rev-vdW-DF2 run on C3 Ge3 Pb4 Sn2 [P3m1] finished: volume = 23.6 Å³ per atom
r2SCAN meta-GGA run on Tl2ClI [P4/mmm] finished: volume = 39.4 Å³ per atom
DFT (PBEsol) run on Ag-Ni-Sn compound Ag2NiSn [Pmn2_1] finished: density of states within about 0.2 eV of the Fermi level = 0.466 states/eV per atom
DFT (PBEsol) run on Cd1 Pb2 S2 Se1 [P-3m1] finished: lattice constant a = 4.103 Å, lattice constant c = 10.05 Å, density = 7.593 g/cm³, mean distance to the nearest neighbour = 2.863 Å
DFT (PBEsol) run on La-Li-Sc compound LaLi6Sc [R-3m] finished: volume = 22.5 Å³ per atom
DFT (PBEsol) run on ordered GaP0.4As0.4Sb0.2 [Cm], -3% isotropic strain within the (001) plane finished: hole mass (harmonic mean over directions) = 0.233 m_e, energy relative to the unstrained cell = 18.47 meV/atom, mean in-plane stress, positive in tension = -4.382 GPa
DFT (PBE) run on zirconium tin sulfide ZrSn3S8, freestanding sheet, in-plane uniaxial ε = -1.5%, ⊥ shortest lattice translation finished: lattice constant a = 3.698 Å, lattice constant b = 12.66 Å, mean distance to the nearest neighbour = 2.581 Å, height between the outermost atoms = 3.035 Å, shortest distance from Zr to its first shell of neighbours = 2.574 Å, longest distance from Zr to its first shell of neighbours = 2.605 Å
SevenNet-0+D3(BJ) (machine-learned potential) run on ordered GaTe0.25Se0.75 [P3m1] finished: lowest optical phonon at the zone centre (negative if imaginary) = 18.71 cm⁻¹